DFT results

We ran r2SCAN+rVV10 on the etch step (*Si)(*SiH)2SiBr + HBr(g) → (*Si)(*SiH)SiBr2 + *SiH2 (HBr breaking the Si-Si chain bond) on H/Si(110) at a coverage of one H on every top-layer Si atom (lateral cell size: 1.25 nm²) and found that its equilibrium length of the product's new Si-Br bond is 2.28 Å and its equilibrium length of the product's new Si-H bond is 1.51 Å.